Computed values

compound & symmetry & system & functional & result \\
\hline
Hf3Zr3N4 & Cm & ε_[001] = -1%, uniaxial & PBEsol & longest Zr–neighbour distance in the first coordination sphere 2.300 Å; mean lateral strain ε_lat 0.272 % \\
Zr3S4 & Cmmm & - & PBE & longest Zr–neighbour distance in the first coordination sphere 2.667 Å \\
HfZr3O8 & Amm2 & -3% biaxial strain in the (001) plane & PBE & longest Zr–neighbour distance in the first coordination sphere 2.046 Å; εzz (z normal to the (001) plane) 1.566 % \\
Pb3ZrTi2O9 & Pmm2 & -3% biaxial strain in the (010) plane & PBEsol & longest Zr–neighbour distance in the first coordination sphere 2.199 Å; εzz (z normal to the (010) plane) 2.179 % \\
BaSrZr2O6 & Pmm2 & ε_[001] = +1.2%, uniaxial & LDA & longest Zr–neighbour distance in the first coordination sphere 2.167 Å; mean lateral strain ε_lat -0.280 % \\
ZrTiSe4 & P2/m & (100) biaxial strain, ε = +3% & PBE+D3(BJ) & longest Zr–neighbour distance in the first coordination sphere 2.688 Å; εzz (z normal to the (100) plane) -1.448 % \\
ZrTiSi2 & Pmn2_1 & (001) biaxial strain, ε = -1.6% & PBE & longest Zr–neighbour distance in the first coordination sphere 2.932 Å; εzz (z normal to the (001) plane) 0.838 % \\
Pb2ZrSnO6 & Pmm2 & +1.5% uniaxial strain along [100] & r2SCAN & longest Zr–neighbour distance in the first coordination sphere 2.150 Å; mean lateral strain ε_lat -0.379 % \\